orthorhombic Ti2AlSi2 [Immm] by PBEsol (remark: without LO-TO splitting) => top optical phonon 495 cm⁻¹
trigonal In4NP2As [P3m1] by GFN1-xTB (tight binding) (remark: without LO-TO splitting) => top optical phonon 424 cm⁻¹
monoclinic C8H8BrNO2 [P21], at 4 GPa by rVV10 (remark: doubtful: the cell isn't fully relaxed; without LO-TO splitting) => top optical phonon 3502 cm⁻¹
monoclinic MnZnCd2In3 [C2/m] by MACE-MPA-0 (machine-learned potential) (remark: without LO-TO splitting) => top optical phonon 167 cm⁻¹
hexagonal InTi3Bi5 [P6/mmm] by PET-OMat-S (machine-learned potential) (remark: without LO-TO splitting) => top optical phonon 268 cm⁻¹
rhombohedral CaInAsS [R3m] by PBEsol (remark: without LO-TO splitting) => top optical phonon 284 cm⁻¹
orthorhombic LiCa5Hg5Sn [Imm2] by MACE-MPA-0 (machine-learned potential) (remark: without LO-TO splitting) => top optical phonon 204 cm⁻¹
rhombohedral Hg3BeSTe3 [R3m] by MACE-MPA-0 (machine-learned potential) (remark: without LO-TO splitting) => top optical phonon 439 cm⁻¹